First-principles data

At the r²SCAN+rVV10 level, two-layer InOBr shows a work of separation of 0.221 J/m², a shear stiffness of 14.8 GPa/nm and a gap between the layers' outermost nuclei of 2.781 Å.
At the r²SCAN+rVV10 with HSE06 band edges level, the SrCaSn(001)/FeAs$_{2}$(010) interface shows a valence offset (film less substrate) of 0.63 eV and a conduction offset (film less substrate) of -0.08 eV.
According to r²SCAN+rVV10, Cu(111) on top of La-terminated La$_{2}$SiO$_{5}$(010) has a spacing of 1.91 Å.
At the r²SCAN with HSE06 band edges level, a TiSi/Si(001) Schottky contact, with segregated Ba (remark: this method failed its lab check) shows an electron barrier of 0.35 eV and a hole barrier of 0.77 eV.
At the r²SCAN+rVV10 with HSE06 band edges level, a film of Pt$_{3}$Te$_{4}$(0001) on Te(10$\bar{1}$0) (remark: this method failed a lab check: a barrier's change between two metals on one substrate) shows an electron barrier of 0.40 eV and a hole barrier of 0.01 eV.
At the r²SCAN+rVV10 level, Fm-3m YP(100) on P42/ncm AuI(001) shows a shortest distance across of 3.35 Å and an interface dipole of -0.05 eV.
According to r²SCAN+rVV10, Sr(111) on top of WSi$_{2}$(001) (remark: this method failed its lab check) has a work of separation of 2.39 J/m², a work of adhesion (at most twice the metal's surface energy) of 0.86 J/m² and a contact angle of 0 degrees.
According to r²SCAN+rVV10, the cubic TaN(100)/Ga$_{2}$S$_{3}$(010) interface (remark: this method failed a lab check: work of separation) has a work of separation of 1.24 J/m².
At the r²SCAN+rVV10 level, Ti(0001) on top of Sr-terminated SrSnO$_{3}$(010) shows a spacing of 2.35 Å.
According to HSE06 + spin-orbit coupling, the InAs/In$_{0.625}$Al$_{0.375}$As$_{0.5}$Sb$_{0.5}$ heterojunction on GaSb(001) has an electron barrier from the first layer into the second of 0.745 eV, a hole barrier from the first layer into the second of -0.224 eV, a calculated first layer's gap of 0.263 eV and a calculated second layer's gap of 0.784 eV.
According to HSE06 with r²SCAN's spin-orbit shift, the 2D heterostructure ZrSSe/WSe$_{2}$ has a calculated lower sheet's gap of 1.720 eV and a calculated upper sheet's gap of 1.376 eV.
According to r²SCAN+rVV10, the WC(10$\bar{1}$0)/Zn$_{2}$SnO$_{4}$(010) [spinel (110)] interface has a shortest distance across of 1.41 Å and an interface dipole of 1.04 eV.